DFT results

1. Ba2ZnAs2(011) slab in Ibam, top layer As, then Ba, from the bulk band edges: HSE06 IP 3.71 eV
2. NZP-type calcium zirconium phosphate(0001) slab, top layer Zr, then 3 O, from the bulk band edges: HSE06 conduction band minimum below the vacuum level 2.35 eV
3. lithium orthogermanate in Cmcm, point defect H_i, in the growth that favours it most: r²SCAN with HSE06 band edges defect formation energy with E_F halfway between the VBM and CBM 1.33 eV
4. TlDySe2 in R-3m, Se vacancy: r²SCAN+rVV10 with HSE06 band edges (remark: further charges may be stable; 4f levels left out) transition level ε(+1/+2) measured from the VBM 0.48 eV, transition level ε(+1/+2) measured down from the CBM 1.22 eV, transition level ε(0/+1) measured from the VBM 0.81 eV, transition level ε(0/+1) measured down from the CBM 0.89 eV
5. bismuth selenite in P2_1/c, point defect F_O, site 4e at 0.06 0.05 0.43: r²SCAN with HSE06 band edges PL band width W(300 K) for hole capture by the 0 state 0.73 eV
6. C9H4MnN2O4 in P21/c, (10-3) surface, ending in O (out of C3ONH) over H (out of COH2), C (out of MnC2ON), CH (out of C2OH), CO (out of C2OH), MnCON (out of MnC2ON), COH (out of COH2), C3ONH, 2 C, C3NH (out of C3ONH) and COH2, from the bulk band edges: r²SCAN+rVV10 conduction band minimum below the vacuum level 3.38 eV
7. BaSi2P2 in P4_2mc, point defect Ge_P: r²SCAN with HSE06 band edges spectral width of the emission at T = 300 K (e⁻ capture, initial q = 0) 0.25 eV
8. CsCl-type ScCd(111) slab, top layer half a plane of Cd, then Sc: r2SCAN work function φ 3.43 eV
9. Na2Ba2UO2S4 in P-1, point defect S_O: r²SCAN with HSE06 band edges transition level ε(+1/+2) measured from the VBM 0.50 eV, transition level ε(+1/+2) measured down from the CBM 2.06 eV, transition level ε(0/+1) measured from the VBM 0.51 eV, transition level ε(0/+1) measured down from the CBM 2.05 eV
10. β-NaFeO2-type lithium indium diselenide, point defect F_Se, site 4a at 0.08 0.12 0.37, in the growth that favours it most: r²SCAN+rVV10 with HSE06 band edges formation energy in the +1 charge state with the Fermi level at the valence band maximum 0.38 eV, formation energy in the 0 charge state with the Fermi level at the valence band maximum 2.12 eV, formation energy in the -1 charge state with the Fermi level at the valence band maximum 3.53 eV, formation energy in the -2 charge state with the Fermi level at the valence band maximum 6.75 eV
11. ZrS3 in Cmcm, (130) surface, ending in S over S (out of ZrS), Zr (out of ZrS), S and S: r²SCAN+rVV10 isotropic surface stress f (tensile positive) 0.3 N/m
12. barium tetragermanate in P321, point defect Fe_Ge, site 1a at 0 0 0: r²SCAN with HSE06 band edges (remark: further charges may be stable) spectral width of the emission at T = 300 K (e⁻ capture, initial q = +1) 0.59 eV
13. yttrium scandate(011) slab in Ibca, top layer Y2Sc2O6, then O, from the bulk band edges: HSE06 conduction band minimum below the vacuum level 0.28 eV
14. Al4SiO8 in C2/m, point defect B_Si: r²SCAN with HSE06 band edges zero-phonon line for electron capture in charge state 0 4.42 eV, Franck-Condon shift d_FC for capture of an electron by a center of charge 0 1.40 eV, mean phonon energy ħω for electron capture at q = 0 86 meV, lower limit of the Huang-Rhys parameter for electron capture at q = 0 16.2, classical nonradiative multiphonon (NMP) barrier for electron capture in charge state 0 1.63 eV, free-to-bound emission peak (radiative electron capture, initial q = 0) 3.02 eV
15. Sr5Pd2In(101) slab in I4/mcm, top layer Sr, then Sr and Pd: r2SCAN work function φ 2.34 eV
16. sapphire (alumina), nearest-neighbor C_O–Si_Al pair: PBE0 (remark: C_O–Si_Al(+5) has rearranged away from the named sites; C_O–Si_Al(+5) may not be converged; the host may rearrange around C_O–Si_Al(+5)) transition level ε(+3/+5) measured from the VBM 1.90 eV